- Na₂UTe₂O₁₀ in C2/m, monoclinic: r2SCAN enthalpy of formation -1.87 eV atom⁻¹
- Zr₂FeOs₃ in P6₃/mmc, hexagonal: r2SCAN enthalpy of formation -0.38 eV atom⁻¹
- Li₅Tl₂ in R-3m, rhombohedral: r2SCAN enthalpy of formation -0.27 eV atom⁻¹
- MnHPO₃ in R-3, rhombohedral: PBE+U enthalpy of formation -1.97 eV atom⁻¹
- AgPaSe₃ in Cmcm, orthorhombic: r2SCAN+D4 enthalpy of formation -1.12 eV atom⁻¹
- PBr₂Cl in P2₁2₁2₁, orthorhombic: r2SCAN+D4 enthalpy of formation -0.55 eV atom⁻¹
- LiFeCl₃ in Amm2, orthorhombic: r2SCAN+U enthalpy of formation -1.53 eV atom⁻¹
- LiF·2H2O in Pna21: r2SCAN+rVV10 enthalpy of formation -1.56 eV atom⁻¹
- SrLa3Fe4O12 in Pm: r2SCAN+U enthalpy of formation -2.69 eV atom⁻¹
- AgAuSe2 in P21/c: HSE06 enthalpy of formation -0.10 eV atom⁻¹
- RhGe₃P₃ in Cm, monoclinic: r2SCAN enthalpy of formation -0.34 eV atom⁻¹
- Gd₂MnO₆ in I-42m, tetragonal: PBE enthalpy of formation -2.53 eV atom⁻¹
- LuPtSi in Pnma, orthorhombic: r2SCAN enthalpy of formation -1.27 eV atom⁻¹
- CsCrTe₂ in I-4m2, tetragonal: r2SCAN enthalpy of formation -0.66 eV atom⁻¹
- BeB5Se in C2/m: r2SCAN+rVV10 enthalpy of formation -0.01 eV atom⁻¹
- PbTaO4 in P2/c: r2SCAN+rVV10 enthalpy of formation -2.33 eV atom⁻¹
- Li₇ONTe in Imma, orthorhombic: r2SCAN enthalpy of formation -1.08 eV atom⁻¹
- BeHPO4·5H2O in P1: r2SCAN+rVV10 enthalpy of formation -1.46 eV atom⁻¹
- CsNaCrN₂ in C2/m, monoclinic: r2SCAN enthalpy of formation -0.45 eV atom⁻¹
- K₃Cu₃AlF₁₂ in R-3m, rhombohedral: r2SCAN enthalpy of formation -2.67 eV atom⁻¹
- Mn₃PtBe in I4mm, tetragonal: r2SCAN enthalpy of formation -0.28 eV atom⁻¹
- PbAu₂(CN)₄ in P4/mmm, tetragonal: r2SCAN enthalpy of formation 0.32 eV atom⁻¹
- AgAl5Se8 in P-42m: r2SCAN enthalpy of formation -0.92 eV atom⁻¹
- Na₃Ni₁₁Co₃O₂₈ in P1, triclinic, nonmagnetic calculation: r2SCAN+rVV10 enthalpy of formation -1.17 eV atom⁻¹
- cubic Laves phase HfFe₂: PBE enthalpy of formation -0.34 eV atom⁻¹
- Pa₂Ru₂Sn in I4/mmm, tetragonal: r2SCAN enthalpy of formation -0.42 eV atom⁻¹
- NaCa₂InS₄ in Cmmm, orthorhombic: HSEsol enthalpy of formation -1.68 eV atom⁻¹
- Ag₃V₂F₁₄ in R-3, rhombohedral: r2SCAN+U enthalpy of formation -2.25 eV atom⁻¹
- CuS in Fm-3m, cubic: PBE enthalpy of formation -0.08 eV atom⁻¹ [lab value: CuS (P63/mmc): formation enthalpy -53.1 kJ/mol (298 K)]
- FeVO₃ in R3c, rhombohedral: r2SCAN enthalpy of formation -2.17 eV atom⁻¹
- NaAuCO₃ in C2/c, monoclinic: r2SCAN enthalpy of formation -1.27 eV atom⁻¹
- CoFeO₂(OH)₂ in P-1, triclinic: r2SCAN enthalpy of formation -1.28 eV atom⁻¹